## Ti₃MnCo₄Sn₃Sb [P-43m]
DFT (r2SCAN) results
shear modulus: 55 GPa
E-modulus: 144 GPa

## AgInSe₂ [I-42d], temperature: 300
Boltzmann equation in PET-MAD, on a structure that the potential relaxed and DFT didn't results
relative weight of the Wigner coherence term in κ_lat at room temperature (BTE with an ML interatomic potential): 18.90 %
fraction of the scattering of heat-carrying phonons arising from four-phonon (4ph) processes at room temperature in a Boltzmann transport calculation with a machine learning interatomic potential (MLIP): 43.6 %
phonon mean free path at 50% cumulative lattice thermal conductivity at room temperature (BTE, machine-learning potential): 11.1 nm
lattice thermal conductivity along the a axis at room temperature from the Boltzmann transport equation with a machine learning interatomic potential: 0.66 W/m·K
b-axis lattice thermal conductivity at room temperature (machine-learned interatomic potential, phonon BTE): 0.66 W/m·K
c-axis lattice thermal conductivity at room temperature from the Boltzmann transport equation with a machine-learned potential: 0.68 W/m·K
expt.: thermal conductivity = 3 W/(m K) (chalcopyrite, 300 K)

## ordered FeSe₁.₅S₀.₅ [Pc]
r²SCAN+rVV10 results
theoretical density: 6.78 g/cm³
energy above the lowest-energy combination of other phases: 21 meV per atom
cohesive energy E_c: 3.88 eV atom⁻¹

## SrIr₂As₂ [P4/nmm]
DFT (r2SCAN) results
formation energy from the elements: -0.66 eV atom⁻¹

## Sb4As2Te3 [P-3m1]
r²SCAN+D4 results
mean atomic volume: 29.0 Å³/atom

## LaRu₂Ga₂B [P4/mmm]
DFT (r2SCAN) results
mean atomic volume: 16.5 Å³/atom

## ordered Ti₂NbGa₀.₅Al₀.₅H(110) [I4/mmm]
DFT-PBEsol results
γ_surf: 2.09 J m⁻²

## La₄O₄(SeO₃)Se [P-1]
DFT (r2SCAN) results
shear modulus: 31 GPa
E-modulus: 82 GPa

## CaPt₃O₇ [R-3]
DFT (r2SCAN) results
theoretical density: 8.25 g/cm³
energy above the lowest-energy combination of other phases: 85 meV per atom
cohesive energy E_c: 4.63 eV atom⁻¹

## BaB2C16 [Cmmm]
r²SCAN, at 300 K with vibrations results
vibrationally corrected r²SCAN volume at room temperature: 13.92 Å³/atom

## Mg₂Hg [P4/nmm]
revTPSS results
theoretical density: 6.31 g/cm³
DOS(E_F): 0.44 per eV per atom

## zincblende AlN, temperature: 300, grain: 20
r²SCAN+rVV10 results
max. principal κ_L (300 K, BTE, r2SCAN): 321.52 W/m·K
average lattice thermal conductivity κ_L at room temperature without isotope scattering (Boltzmann transport equation, r2SCAN): 321.87 W/m·K
relative weight of four-phonon processes in the scattering of heat-conducting phonons at room temperature (r2SCAN Boltzmann transport): 2.0 %
phonon mean free path at 50% cumulative lattice thermal conductivity at room temperature (BTE, r2SCAN): 173.5 nm
lattice thermal conductivity κ_a at room temperature from r2SCAN BTE calculations: 321.52 W/m·K
κ_L along b at room temperature (r2SCAN, phonon BTE): 321.52 W/m·K
expt.: AlN (phase not stated): thermal conductivity = 180 W/(m K) (ceramic, sintered with 8% Y2O3, yttrium aluminate second phase)